First-principles data

Q: What does LDA give for TiSnPt2Se8 (P-1, triclinic)?
A: The density of electronic states g(E) within roughly 0.4 eV on either side of the Fermi level is 0.296 states/eV per atom.

Q: What does r2SCAN give for Mg_Y (q = 0) in Mg3YZn3 (P63/m, hexagonal) (28 atoms per supercell)?
A: The density of electronic states g(E) within roughly 0.4 eV on either side of the Fermi level is 0.379 states/eV per atom.

Q: What does r2SCAN give for a neutral As-on-Cu antisite (site 1 of 3) in Ca2Cu4GeAs3 (P-4m2) (30-atom cell)?
A: The density of electronic states g(E) within roughly 0.4 eV on either side of the Fermi level is 0.218 states/eV per atom.

Task: estimate the rev-vdW-DF2 result for Bi substituting for Sc (next to 3 Si and 3 Te) in Sc8Si3Te4Se (R-3m) (1 in 16).
Answer: density of electronic states g(E) within roughly 0.4 eV on either side of the Fermi level 0.355 states/eV per atom

Task: estimate the HSE06 result for a neutral B interstitial in ZrTaC2 (R-3m) (32-atom cell).
Answer: density of electronic states g(E) within roughly 0.4 eV on either side of the Fermi level 0.224 states/eV per atom

Task: estimate the PBEsol result for V_Sr (q = 0) (site 1 of 2) in SrAs (P-6m2, hexagonal) (32 atoms per supercell).
Answer: density of electronic states g(E) within roughly 0.4 eV on either side of the Fermi level 0.301 states/eV per atom

Q: What does HSE06 give for V_Sr (q = 0) (12-fold site) in Sr3Mg2Au4Ga2 (P-3m1, trigonal) (33 atoms per supercell)?
A: The density of electronic states g(E) within roughly 0.4 eV on either side of the Fermi level is 0.430 states/eV per atom.

Task: estimate the r2SCAN result for TiIrSi (P-62m, hexagonal).
Answer: density of electronic states g(E) within roughly 0.4 eV on either side of the Fermi level 0.579 states/eV per atom

Q: What does HSE06 give for WPd3 (I4/mmm)?
A: The density of electronic states g(E) within roughly 0.4 eV on either side of the Fermi level is 0.477 states/eV per atom.

Task: estimate the LDA result for MoP (molybdenum phosphide) (P-6m2, hexagonal).
Answer: density of electronic states g(E) within roughly 0.4 eV on either side of the Fermi level 0.422 states/eV per atom

Q: What does OFR2 give for Zr_Ta in Ta2Au (Fmmm, orthorhombic) (8.33% Zr-doped)?
A: The density of electronic states g(E) within roughly 0.4 eV on either side of the Fermi level is 0.708 states/eV per atom.

Q: What does r2SCAN+SOC give for Pt3In2 (P63/mmc, hexagonal)?
A: The density of electronic states g(E) within roughly 0.4 eV on either side of the Fermi level is 0.249 states/eV per atom.

Q: What does HISS give for Ag_Cu in PtNiCuAl3 (P3m1, trigonal) (substituted fraction x = 1/6)?
A: The density of electronic states g(E) within roughly 0.4 eV on either side of the Fermi level is 0.197 states/eV per atom.

Task: estimate the r2SCAN+rVV10 result for Si_Ge (site 2 of 2) in Sn2Ge4Te7 (R-3m, rhombohedral) (substituted fraction x = 1/16).
Answer: density of electronic states g(E) within roughly 0.4 eV on either side of the Fermi level 0.405 states/eV per atom

Q: What does PBEsol give for ScZrP2 (R-3m, rhombohedral)?
A: The density of electronic states g(E) within roughly 0.4 eV on either side of the Fermi level is 0.358 states/eV per atom.

Task: estimate the AM05 result for a neutral Zn vacancy (12-fold site) in Mg7YZn5 (Cm) (26-atom cell).
Answer: density of electronic states g(E) within roughly 0.4 eV on either side of the Fermi level 0.418 states/eV per atom

Task: estimate the HISS result for a neutral Ga-on-Cu antisite in Y2Pd4CuGa3 (P-4m2) (40-atom cell).
Answer: density of electronic states g(E) within roughly 0.4 eV on either side of the Fermi level 0.414 states/eV per atom

Q: What does TASK give for Y_Pt (q = 0) (5-fold site) in Y2TiPt3Al4 (P-4m2, tetragonal) (30 atoms per supercell)?
A: The density of electronic states g(E) within roughly 0.4 eV on either side of the Fermi level is 0.502 states/eV per atom.

Q: What does SCAN+rVV10 give for Pt_i (q = 0) in La2Pt3NiAl4 (P-4m2, tetragonal) (30 atoms per supercell)?
A: The density of electronic states g(E) within roughly 0.4 eV on either side of the Fermi level is 0.625 states/eV per atom.

Task: estimate the HSE06 result for W_Zr in Zr2RhPt3Si4 (P-4m2, tetragonal) (substituted fraction x = 1/8).
Answer: density of electronic states g(E) within roughly 0.4 eV on either side of the Fermi level 0.234 states/eV per atom

Task: estimate the r2SCAN result for B_C (next to 3 Ni and 6 Ti) in TiNiC (P-62m, hexagonal) (substituted fraction x = 1/9).
Answer: density of electronic states g(E) within roughly 0.4 eV on either side of the Fermi level 0.577 states/eV per atom

Task: estimate the r2SCAN result for Ca2Au3InAl4 (P-4m2).
Answer: density of electronic states g(E) within roughly 0.4 eV on either side of the Fermi level 0.386 states/eV per atom

Q: What does r2SCAN give for AlIn2Ga3As2Sb4 (C222, orthorhombic)?
A: The density of electronic states g(E) within roughly 0.4 eV on either side of the Fermi level is 0.365 states/eV per atom.

Q: What does r2SCAN+SOC give for B_C (site 1 of 3) in Ti4MoC5 (R-3m, rhombohedral) (substituted fraction x = 1/20)?
A: The density of electronic states g(E) within roughly 0.4 eV on either side of the Fermi level is 0.242 states/eV per atom.

Q: What does mBEEF give for Zr substituting for Ti (site 1 of 2) in TiAl3 (I4/mmm) (25% Zr)?
A: The density of electronic states g(E) within roughly 0.4 eV on either side of the Fermi level is 0.359 states/eV per atom.

Q: What does r2SCAN give for V_Se (q = 0) in Pd2SnSe3 (P-3, trigonal) (36 atoms per supercell)?
A: The density of electronic states g(E) within roughly 0.4 eV on either side of the Fermi level is 0.433 states/eV per atom.

Q: What does SCAN+rVV10 give for 2H-niobium disulfide?
A: The density of electronic states g(E) within roughly 0.4 eV on either side of the Fermi level is 0.688 states/eV per atom.

Q: What does SOGGA give for In_Sn in NiCuSn4 (P4/mmm, tetragonal) (substituted fraction x = 1/16)?
A: The density of electronic states g(E) within roughly 0.4 eV on either side of the Fermi level is 0.406 states/eV per atom.

Q: What does HSE06 give for Ba_i (q = 0) in Ba2SrCa (P4mm, tetragonal) (32 atoms per supercell)?
A: The density of electronic states g(E) within roughly 0.4 eV on either side of the Fermi level is 1.098 states/eV per atom.

Q: What does PBEsol give for V_Ga (q = 0) in Cu2MnGaSe4 (I-42m, tetragonal) (32 atoms per supercell)?
A: The density of electronic states g(E) within roughly 0.4 eV on either side of the Fermi level is 0.423 states/eV per atom, the spin polarization near the Fermi level is 59.62 %, the net spin magnetisation per cell is 13 Bohr magnetons and the largest atomic spin magnetic moment is 3.829 Bohr magnetons.

Q: What does PBEsol give for Y4SbAsSe2 (P2/m, monoclinic)?
A: The density of electronic states g(E) within roughly 0.4 eV on either side of the Fermi level is 0.339 states/eV per atom.

Q: What does PBEsol give for Ni_Cu in LaScCu4 (Cmmm, orthorhombic) (substituted fraction x = 1/16)?
A: The density of electronic states g(E) within roughly 0.4 eV on either side of the Fermi level is 0.673 states/eV per atom.